Computed values

InGaZnO4 (amorphous), O atom (bonded to 3 In and 1 Zn; 2.73 Å from the defect) at an O vacancy (charge 0; the missing O was bonded to 3 In; nearest metals In at 1.7 Å, In at 1.8 Å, In at 2.1 Å, Zn at 3.1 Å and In at 3.2 Å) by LAK on r²SCAN geometries (remark: such values missed their lab check; a learned potential made the glass) → quadrupole coupling C_Q of ¹⁷O -1.95 MHz
amorphous 3:1:1 indium-gallium-zinc oxide, O atom (bonded to 3 In and 1 Ga at 1.93 to 2.35 Å) (the lower in coupling of 2 such), defect-free, quenched sample 2 by HSE06 on r²SCAN geometries (remark: such values missed their lab check; a learned potential made the glass) → quadrupole coupling C_Q of ¹⁷O -3.33 MHz
amorphous In-Zn-O with In:Zn = 1:1, O atom (bonded to 4 In; 3.83 Å from the defect) at interstitial H (charge +1; as a hydroxyl; nearest metals Zn at 2.4 Å, Zn at 2.6 Å, In at 2.6 Å, In at 2.8 Å and In at 3.0 Å) by LAK on r²SCAN geometries (remark: such values missed their lab check; a learned potential made the glass; the sign means little, as η is near 1) → quadrupole coupling C_Q of ¹⁷O 1.70 MHz
amorphous In-Ga-Zn oxide (In:Ga:Zn = 2:3:1), O atom (bonded to 2 In, 1 Ga and 1 Zn at 1.97 to 2.22 Å), defect-free, quenched sample 2 by LAK on r²SCAN geometries (remark: such values missed their lab check; a learned potential made the glass) → quadrupole coupling C_Q of ¹⁷O -1.70 MHz
amorphous In-Ga-Zn oxide (In:Ga:Zn = 4:2:3), O atom (bonded to 2 Ga and 2 Zn; 2.99 Å from the defect) at an O vacancy holding one H (charge +1; as H on metal; the missing O was bonded to 1 In, 1 Ga and 2 Zn; nearest metals Zn at 1.9 Å, Zn at 2.0 Å, Ga at 2.9 Å, Ga at 3.0 Å and In at 3.7 Å) by r²SCAN (remark: such values missed their lab check; a learned potential made the glass; includes a lasting rearrangement of the glass; the sign means little, as η is near 1) → quadrupole coupling C_Q of ¹⁷O 2.51 MHz, field-gradient asymmetry η 0.97
amorphous 1:3:6 indium-gallium-zinc oxide, O atom (bonded to 1 Ga and 2 Zn; 2.82 Å from the defect) at an O vacancy (charge +2; the missing O was bonded to 1 Ga and 3 Zn; nearest metals Zn at 2.1 Å, Zn at 2.4 Å, Ga at 2.5 Å, Ga at 2.9 Å and Zn at 3.2 Å) by r²SCAN (remark: such values missed their lab check; a learned potential made the glass; the structure isn't a minimum in HSE06; includes a lasting rearrangement of the glass) → quadrupole coupling C_Q of ¹⁷O 5.83 MHz, field-gradient asymmetry η 0.54
amorphous 10:1:1 indium-gallium-zinc oxide, O atom (bonded to 3 In at 2.09 to 2.21 Å), defect-free, quenched sample 3 by HSE06 on r²SCAN geometries (remark: such values missed their lab check; a learned potential made the glass) → quadrupole coupling C_Q of ¹⁷O -4.36 MHz
amorphous Ga-Zn-O with Ga:Zn = 1:5, O atom (bonded to 2 Ga and 1 Zn; 3.08 Å from the defect) at interstitial H (charge -1; as H on metal; nearest metals Zn at 1.7 Å, Zn at 2.0 Å, Zn at 2.2 Å, Zn at 3.0 Å and Ga at 3.2 Å) by HSE06 on r²SCAN geometries (remark: such values missed their lab check; a learned potential made the glass; usually not the lowest form at this charge) → quadrupole coupling C_Q of ¹⁷O 5.58 MHz
amorphous 1:1:4 indium-gallium-zinc oxide, O atom (bonded to 4 Zn at 1.93 to 2.04 Å), defect-free, quenched sample 4 by LAK on r²SCAN geometries (remark: such values missed their lab check; a learned potential made the glass; the sign means little, as η is near 1) → quadrupole coupling C_Q of ¹⁷O -1.88 MHz
amorphous In-Ga-Zn oxide (In:Ga:Zn = 3:1:2), O atom (bonded to 3 In and 1 Zn; 3.48 Å from the defect) at interstitial H (charge +1; as a hydroxyl; nearest metals Zn at 2.5 Å, In at 2.7 Å, Ga at 2.8 Å, Ga at 3.0 Å and In at 3.1 Å) by HSE06 on r²SCAN geometries (remark: such values missed their lab check; a learned potential made the glass; the structure isn't a minimum in HSE06) → quadrupole coupling C_Q of ¹⁷O 1.58 MHz
amorphous In-Ga-O with In:Ga = 1:1, O atom (bonded to 3 In and 1 Ga; 2.70 Å from the defect) at an O vacancy (charge 0; the missing O was bonded to 3 In and 1 Ga; nearest metals Ga at 1.7 Å, In at 2.0 Å, In at 2.5 Å, In at 2.7 Å and In at 3.2 Å) by LAK on r²SCAN geometries (remark: such values missed their lab check; a learned potential made the glass; it may ionize in a larger cell; the sign means little, as η is near 1) → quadrupole coupling C_Q of ¹⁷O 1.80 MHz
Ga2O3 (amorphous), O atom (bonded to 3 Ga at 1.83 to 2.02 Å), defect-free, quenched sample 2 by r²SCAN with semicore states (remark: such values missed their lab check; a learned potential made the glass) → quadrupole coupling C_Q of ¹⁷O 5.80 MHz
amorphous 1:4:1 indium-gallium-zinc oxide, O atom (bonded to 3 Ga; 3.18 Å from the defect) at interstitial H (charge -1; as H on metal; nearest metals Ga at 1.6 Å, Ga at 2.5 Å, In at 2.7 Å, Ga at 2.9 Å and Ga at 3.4 Å) by r²SCAN (remark: such values missed their lab check; a learned potential made the glass; usually not the lowest form at this charge) → quadrupole coupling C_Q of ¹⁷O 5.40 MHz, field-gradient asymmetry η 0.42
amorphous 2:1:2 indium-gallium-zinc oxide, O atom (bonded to 1 Ga and 3 Zn at 1.85 to 2.08 Å), defect-free, quenched sample 3 by r²SCAN with semicore states (remark: such values missed their lab check; a learned potential made the glass) → quadrupole coupling C_Q of ¹⁷O -2.83 MHz
In2O3 (amorphous), O atom (bonded to 4 In at 2.10 to 2.30 Å), defect-free, quenched sample 1 by HSE06 on r²SCAN geometries (remark: such values missed their lab check; a learned potential made the glass) → quadrupole coupling C_Q of ¹⁷O 3.46 MHz
amorphous 2:2:1 indium-gallium-zinc oxide, O atom (bonded to 1 In, 1 Ga and 1 Zn; 2.01 Å from the defect) at interstitial H (charge -1; as a hydroxyl; nearest metals Ga at 2.3 Å, Ga at 2.8 Å, In at 2.9 Å, Zn at 2.9 Å and In at 3.3 Å) by HSE06 on r²SCAN geometries (remark: such values missed their lab check; a learned potential made the glass; metals trap two of the electrons, and in HSE06 such forms are almost never as stable as charge +1; includes a lasting rearrangement of the glass; the sign means little, as η is near 1) → quadrupole coupling C_Q of ¹⁷O 4.25 MHz
amorphous In-Ga-Zn oxide (In:Ga:Zn = 4:1:1), O atom (bonded to 2 In and 1 Ga; 3.73 Å from the defect) at interstitial H (charge -1; as a hydroxyl; nearest metals Ga at 2.4 Å, In at 2.6 Å, In at 2.7 Å, In at 2.8 Å and In at 3.2 Å) by LAK on r²SCAN geometries (remark: such values missed their lab check; a learned potential made the glass; metals trap two of the electrons, and in HSE06 such forms are almost never as stable as charge +1; includes a lasting rearrangement of the glass) → quadrupole coupling C_Q of ¹⁷O 5.45 MHz
amorphous In-Zn-O with In:Zn = 1:3, O atom (bonded to 1 In and 3 Zn at 1.93 to 2.11 Å), defect-free, quenched sample 2 by HSE06 on r²SCAN geometries (remark: such values missed their lab check; a learned potential made the glass; the sign means little, as η is near 1) → quadrupole coupling C_Q of ¹⁷O 2.60 MHz
amorphous In-Ga-O with In:Ga = 3:1, O atom (bonded to 4 In at 2.11 to 2.60 Å), defect-free, quenched sample 2 by r²SCAN (remark: such values missed their lab check; a learned potential made the glass) → quadrupole coupling C_Q of ¹⁷O 2.58 MHz, field-gradient asymmetry η 0.44
amorphous In-Zn-O with In:Zn = 5:1, O atom (bonded to 3 In and 1 Zn; 2.61 Å from the defect) at interstitial H (charge -1; as H on metal; nearest metals In at 1.9 Å, In at 1.9 Å, In at 2.1 Å, In at 3.0 Å and In at 3.2 Å) by HSE06 on r²SCAN geometries (remark: such values missed their lab check; a learned potential made the glass; usually not the lowest form at this charge) → quadrupole coupling C_Q of ¹⁷O -1.68 MHz
amorphous In-Ga oxide (In:Ga = 2:1), O atom (bonded to 2 In and 1 Ga; 3.91 Å from the defect) at interstitial H (charge -1; as a hydroxyl; nearest metals In at 2.4 Å, In at 2.5 Å, In at 2.6 Å, Ga at 2.8 Å and In at 3.1 Å) by r²SCAN (remark: such values missed their lab check; a learned potential made the glass; the structure isn't a minimum in HSE06; it may ionize in a larger cell; metals trap two of the electrons, and in HSE06 such forms are almost never as stable as charge +1) → quadrupole coupling C_Q of ¹⁷O 4.87 MHz, field-gradient asymmetry η 0.28
amorphous 1:3:2 indium-gallium-zinc oxide, O atom (bonded to 2 In and 1 Zn at 1.92 to 2.06 Å), defect-free, quenched sample 4 by r²SCAN with semicore states (remark: such values missed their lab check; a learned potential made the glass) → quadrupole coupling C_Q of ¹⁷O 6.18 MHz
amorphous Ga-Zn oxide (Ga:Zn = 1:1), O atom (bonded to 1 Ga and 3 Zn; 2.74 Å from the defect) at an O vacancy (charge +2; the missing O was bonded to 2 Ga and 2 Zn; nearest metals Ga at 1.8 Å, Ga at 2.4 Å, Zn at 2.5 Å, Zn at 2.8 Å and Zn at 2.8 Å) by LAK on r²SCAN geometries (remark: such values missed their lab check; a learned potential made the glass; includes a lasting rearrangement of the glass) → quadrupole coupling C_Q of ¹⁷O 2.40 MHz
amorphous 1:1:2 indium-gallium-zinc oxide, O atom (bonded to 1 Ga and 2 Zn; 2.97 Å from the defect) at interstitial H (charge -1; as a hydroxyl; nearest metals Ga at 2.3 Å, Zn at 2.4 Å, Zn at 2.5 Å, Ga at 2.6 Å and In at 2.8 Å) by LAK on r²SCAN geometries (remark: such values missed their lab check; a learned potential made the glass; metals trap two of the electrons, and in HSE06 such forms are almost never as stable as charge +1; includes a lasting rearrangement of the glass) → quadrupole coupling C_Q of ¹⁷O 4.69 MHz
amorphous In-Zn-O with In:Zn = 2:1, O atom (bonded to 2 In and 2 Zn; 3.55 Å from the defect) at an O vacancy holding one H (charge +1; as H on metal; the missing O was bonded to 2 In and 2 Zn; nearest metals In at 2.1 Å, Zn at 2.2 Å, Zn at 2.6 Å, In at 2.6 Å and Zn at 3.3 Å) by LAK on r²SCAN geometries (remark: such values missed their lab check; a learned potential made the glass) → quadrupole coupling C_Q of ¹⁷O 2.62 MHz
amorphous 5:1:3 indium-gallium-zinc oxide, O atom (bonded to 1 In, 1 Ga and 2 Zn; 3.91 Å from the defect) at interstitial H (charge +1; as a hydroxyl; nearest metals Zn at 2.2 Å, Ga at 2.4 Å, In at 2.5 Å, In at 2.8 Å and In at 2.9 Å) by r²SCAN (remark: such values missed their lab check; a learned potential made the glass) → quadrupole coupling C_Q of ¹⁷O 4.48 MHz, field-gradient asymmetry η 0.34
amorphous Ga-Zn-O with Ga:Zn = 2:1, O atom (bonded to 2 Ga and 1 Zn at 1.89 to 2.03 Å), defect-free, quenched sample 1 by r²SCAN with semicore states (remark: such values missed their lab check; a learned potential made the glass) → quadrupole coupling C_Q of ¹⁷O 3.80 MHz
amorphous 1:2:1 indium-gallium-zinc oxide, O atom (bonded to 1 In, 2 Ga and 1 Zn; 3.14 Å from the defect) at an O vacancy (charge 0; the missing O was bonded to 1 In, 2 Ga and 1 Zn; nearest metals In at 1.4 Å, Ga at 1.8 Å, Zn at 2.5 Å, Ga at 2.5 Å and Ga at 3.5 Å) by LAK on r²SCAN geometries (remark: such values missed their lab check; a learned potential made the glass) → quadrupole coupling C_Q of ¹⁷O -1.36 MHz
amorphous Ga-Zn-O with Ga:Zn = 5:1, O atom (bonded to 3 Ga at 1.82 to 1.95 Å) (the lower in coupling of 2 such), defect-free, quenched sample 1 by r²SCAN (remark: such values missed their lab check; a learned potential made the glass) → quadrupole coupling C_Q of ¹⁷O 5.59 MHz, field-gradient asymmetry η 0.26
amorphous In-Zn-O with In:Zn = 1:2, O atom (bonded to 3 In and 1 Zn; 3.51 Å from the defect) at interstitial H (charge -1; as a hydroxyl; nearest metals Zn at 2.4 Å, Zn at 2.5 Å, In at 2.6 Å, In at 2.6 Å and In at 2.8 Å) by LAK on r²SCAN geometries (remark: such values missed their lab check; a learned potential made the glass; it may ionize in a larger cell; metals trap two of the electrons, and in HSE06 such forms are almost never as stable as charge +1; includes a lasting rearrangement of the glass) → quadrupole coupling C_Q of ¹⁷O 2.13 MHz
amorphous In-Ga oxide (In:Ga = 1:2), O atom (bonded to 3 In and 1 Ga; 2.94 Å from the defect) at interstitial H (charge -1; as H on metal; nearest metals Ga at 1.5 Å, In at 3.0 Å, In at 3.0 Å, Ga at 3.1 Å and Ga at 3.2 Å) by LAK on r²SCAN geometries (remark: such values missed their lab check; a learned potential made the glass; usually not the lowest form at this charge) → quadrupole coupling C_Q of ¹⁷O 3.22 MHz
amorphous In-Ga-Zn oxide (In:Ga:Zn = 2:1:1), O atom (neighbours Ga at 1.84 Å (which has 4 O), In at 2.13 Å (6 O), In at 2.19 Å (6 O); 2.58 Å from the defect) at interstitial H (charge -1; as H on metal; nearest metals In at 1.8 Å, Ga at 2.6 Å, Zn at 2.7 Å, Zn at 2.7 Å and In at 2.7 Å) by LAK on r²SCAN geometries (remark: such values missed their lab check; a learned potential made the glass; usually not the lowest form at this charge; includes a lasting rearrangement of the glass) → quadrupole coupling C_Q of ¹⁷O 4.22 MHz, field-gradient asymmetry η 0.80